Computed values

HfO2 in the polar orthorhombic Pca2_1 phase, (011) film, +3% epitaxial strain by r2SCAN+rVV10 -> average QTAIM atomic charge of Hf 2.74 e, average QTAIM atomic charge of O -1.37 e
isolated neutral Sc–Bi diatomic system, screened-to-unscreened ratio of the internuclear potential, for the lowest state found by scalar-relativistic r2SCAN (remark: not checked against measurements) -> screening function at r = 0.7 Å 0.0217, screening function at r = 0.8 Å 0.0151, screening function at r = 0.9 Å 0.0109, screening function at r = 1 Å 0.00801
Al(hfac)(CH3)2 adsorbed on Rh(111), hfac: hexafluoroacetylacetonate by r2SCAN+rVV10//rev-vdW-DF2 (remark: the same calculation in rev-vdW-DF2 missed its lab check on binding energies; a bond is so stretched that an adsorbate may be little more than its pieces; some starts fell apart, so it may be short-lived; the slab's lower magnetic state isn't used) -> adsorption free energy in the harmonic approximation at 200 °C and 10 Pa -1.83 eV, adsorption free energy in the harmonic approximation at 300 °C and 10 Pa -1.49 eV, adsorption free energy in the harmonic approximation at 400 °C and 10 Pa -1.15 eV
SF4 on hydroxylated anatase TiO2(001) with 4.7 terminal OH per nm², coverage 0.78 per nm², reacted: split into SF2 (on O) and 2 × F (on Ti), 2 S-F bonds opened by ωB97M-V//r2SCAN+rVV10 (remark: not checked against measurements; the real surface's reconstruction is left out; other products may be lower) -> ΔE_ads, reactive, from the gas phase (exothermic < 0) -2.65 eV
wurtzite AlN alloyed with In at 8.33% of the cation sites, (0001) thin film under -3% biaxial strain, one quasirandom Al44In4N48 supercell by HSE06 on r2SCAN+rVV10 geometries (remark: this method missed its lab check) -> calculated Eg (counting any defect levels) 5.06 eV
quartz (SiO2) in P3_221, N_O–Sn_Si complex, charge 0, spin 1/2, about C1 symmetry, nucleus: N with 1 Si at 1.71 Å and 1 Sn at 1.99 Å, part of the defect and with the most spin by r2SCAN on HSE06 geometries -> ¹⁴N nuclear quadrupole coupling constant 4.90 MHz, Voronoi spin population of the atom 0.903 electrons
gas-phase reaction YCl2(SMe) → YCl2 + SMe by CCSD(T)//PBE0-D3(BJ) (remark: not checked against measurements) -> bond dissociation enthalpy at 298 K 362.5 kJ mol⁻¹
cyclo-CH2CH2CH2CH2CH2 adsorbed on Ir(111) by optB88-vdW//rev-vdW-DF2 (remark: the same calculation in rev-vdW-DF2 missed its lab check) -> surface binding energy of the adsorbate, Eb (negative if bound) -0.70 eV, ΔE_form (ref. CH4(g) and H2(g)) 2.78 eV
freestanding (001)-oriented Hf0.5Zr0.5O2 thin film 8 cation layers thick, cut from the ferroelectric orthorhombic Pca2_1 phase, adsorbate-free, polar axis c, Hf and Zr ordered in alternate layers, +/− faces defined by the as-cleaved polarization by r2SCAN+rVV10 (remark: not checked against measurements; the film left that phase as it relaxed, and what it became depends on the search) -> average cation Bader charge in cation layer 7 (counted from the positive polar surface) 2.65 e, average cation Bader charge in cation layer 8 (counted from the positive polar surface) 2.59 e
B-Ta2O5, Ru_i center by HSE06 (remark: a lower state may be missing; less sure for a partly filled d or f shell; the host's gap is unsure; this method missed its lab check) -> (5+/4+) thermodynamic transition level above the valence band edge 1.41 eV, (5+/4+) thermodynamic transition level below the conduction band edge 3.35 eV, (4+/3+) thermodynamic transition level above the valence band edge 1.99 eV, (4+/3+) thermodynamic transition level below the conduction band edge 2.77 eV, (3+/2+) thermodynamic transition level above the valence band edge 2.27 eV, (3+/2+) thermodynamic transition level below the conduction band edge 2.49 eV
a-SiC:H (42 at.% H, Si40C44H60), one H2 molecule, at one cell's bottleneck, in a ring of 12 Si and 12 C atoms, centred 1.54 Å from the nearest atom of the undisturbed glass, closest contact H to H 1.50 Å, at the transition state by r2SCAN+rVV10 (remark: the glass is a bond-switching model) -> net Bader charge on the molecule -0.04 e, intramolecular bond distance 0.743 Å, greatest distance moved by any atom of the glass 0.38 Å, deformation energy of the glass 0.24 eV
gas-phase reaction WF6 + SiH(OSiH3)3 → W(Si(OSiH3)3)F5 + HF, second reactant: a molecular model of a hydride; surface modeled: silica by PBE0-D3(BJ)//ωB97X-D3(BJ) (remark: not checked against measurements) -> ΔH_rxn at 298 K 143.3 kJ mol⁻¹